{"formula": "the reaction N2H4* → 2 NH2* on Ru(10-15) precovered with 5.9 C2H5 per nm²", "case": "1.35 nm² cell", "xc": "RPBE//rev-vdW-DF2", "remark": "the layer has a lower arrangement that the search missed; the layer rearranges into a higher form than its reference, and a lower one may exist; the search may have missed a lower arrangement of the layer; the reactant is unbound in this method, so this means little", "barrier height from the adsorbed reactant to the transition state [eV]": 0.75}
{"formula": "decomposition of surface-bound CH3CH2OH to surface-bound CH2CH2OH and H on Mo(110) with 5.3 coadsorbed I atoms per nm²", "case": "1.12 nm² cell", "xc": "harmonic transition-state theory on r2SCAN+rVV10//rev-vdW-DF2", "remark": "the same calculation in rev-vdW-DF2 missed its lab check on clean surfaces' barriers; the layer rearranges into a higher form than its reference, and a lower one may exist; the barrier may be too high, as the path starts above the reactants' lowest state", "log10(k_1/s⁻¹), forward step, T = 200 °C": 0.1, "log10(k_1/s⁻¹), forward step, T = 300 °C": 2.0, "log10(k_1/s⁻¹), forward step, T = 400 °C": 3.4}
{"formula": "the second transition state in the aqueous cleavage of the Al-Sb bond of Al(OH)2(H2O)-SbH2 (a cluster model of AlSb) by HCl", "case": "3 further explicit waters, etchant at 1 mol/L, its parts already together, a path on which the metal first binds the new group; at this point: Al-Sb breaks", "xc": "B3LYP-D4/C-PCM", "magnitude of the imaginary vibrational frequency [cm-1]": 102}
{"formula": "amorphous In-Ga oxide (In:Ga = 1:5)", "case": "Ga atom (bonded to 4 O; 3.39 Å from the defect) at an O vacancy (charge 0; the missing O was bonded to 2 In and 2 Ga; nearest metals Ga at 1.0 Å, Ga at 2.2 Å, In at 2.2 Å, In at 2.8 Å and Ga at 3.2 Å)", "xc": "DFT (r2SCAN)", "remark": "not checked against measurements; a learned potential made the glass; with the core hole its sign may differ", "initial-state Ga 1s binding energy relative to the average for gallium in the defect-free film [eV]": 0.31, "change in the atom's initial-state Ga 1s binding energy on introducing the defect [eV]": 0.05}